First-principles data

- tungsten tantalum telluride WTaTe4 in Cmm2: OFR2 (remark: doubtful: it includes the strain energy of another functional's geometry) E_f -0.22 eV atom⁻¹
- potassium strontium beryllium fluoride K2SrBe2F8 in R-3m: r2SCAN E_f -3.61 eV atom⁻¹
- CuAg in P21/m: MACE-MPA-0 (machine-learned potential) (remark: doubtful) E_f 0.10 eV atom⁻¹
- C12F8N4S2 in C2/m: rVV10 E_f -0.33 eV atom⁻¹
- FeMn intermetallic in Pm-3m: r2SCAN E_f 0.25 eV atom⁻¹
- Sb2O5 in C2/c: LAK (remark: doubtful: it includes the strain energy of another functional's geometry) E_f -1.59 eV atom⁻¹; vs measured: formation enthalpy -230 kcal/mol (291 K)
- SrCd2Sn2 in P21/m: LDA E_f -0.40 eV atom⁻¹
- magnesium titanium nitride MgTiN2 in Pnma: PBEsol E_f -1.43 eV atom⁻¹
- palladium telluride PdTe in F-43m: r2SCAN E_f -0.17 eV atom⁻¹; vs measured: PdTe (P63/mmc): formation enthalpy -9 kcal/mol (298 K)
- niobium chromium molybdenum boride Nb4CrMoB4 in P4/m: LDA E_f -0.68 eV atom⁻¹
- Al5In2N6As in R3m: r2SCAN E_f -0.87 eV atom⁻¹
- Nb3Ru4Ag intermetallic in I4/mmm: HSE06 (remark: doubtful: it includes the strain energy of another functional's geometry) E_f -0.31 eV atom⁻¹
- Ca3MgZn2N2Bi2 in Pm: r2SCAN E_f -0.67 eV atom⁻¹
- HfCo2Sn in Pm-3m: PET-OMat-S (machine-learned potential) E_f -0.27 eV atom⁻¹
- MnPb2 intermetallic in I4/mcm: r2SCAN (remark: not the ground state; doubtful) E_f 0.06 eV atom⁻¹
- CmPd3 in Pm-3m: rVV10 E_f -0.82 eV atom⁻¹
- Ba3OS2 in P-3m1, P-3m1 order with 17% unlike pairs: HSE06 E_f -2.32 eV atom⁻¹
- thallium nickel selenide Tl2Ni3Se4 in Fmmm: PBEsol E_f -0.29 eV atom⁻¹
- Cu4PtAl5 intermetallic in P4/mmm: PBEsol E_f -0.34 eV atom⁻¹
- magnesium copper indium telluride MgCuInTe3 in Cm: r2SCAN E_f -0.57 eV atom⁻¹
- ZrPoTe in P6_3mc: HSE06+D3(BJ) (remark: doubtful: it includes the strain energy of another functional's geometry) E_f -0.87 eV atom⁻¹
- Pt5Au3 in R-3m: HSE06 (remark: doubtful: it includes the strain energy of another functional's geometry) E_f 0.02 eV atom⁻¹
- MnPt7Si2 in I4/mmm: PBEsol E_f -0.58 eV atom⁻¹
- nickel telluride Ni3Te4 in R-3m: LDA (remark: doubtful: it includes the strain energy of another functional's geometry) E_f -0.02 eV atom⁻¹
- CrMnPt6 in P4/mmm: GAM (remark: doubtful: it includes the strain energy of another functional's geometry) E_f -0.28 eV atom⁻¹
- lithium tantalum telluride LiTaTe2 in P6_3/mmc: WC E_f -0.57 eV atom⁻¹
- magnesium silicide MgSi12, 2D sheet: r2SCAN E_f 0.61 eV atom⁻¹
- zirconium ruthenium germanide Zr3Ru4Ge4 in Immm: r2SCAN E_f -0.66 eV atom⁻¹
- Mn5PtPdNi3 intermetallic in Amm2: PET-OMat-S (machine-learned potential) E_f -0.13 eV atom⁻¹
- LaLu5IrS2 in Amm2: PBEsol E_f -0.89 eV atom⁻¹
- scandium titanium nitride Sc4Ti2N in I4/mmm: HSE06 (remark: doubtful: it includes the strain energy of another functional's geometry) E_f -0.31 eV atom⁻¹
- gadolinium platinum germanide GdPt3Ge in P4mm: PBEsol E_f -0.91 eV atom⁻¹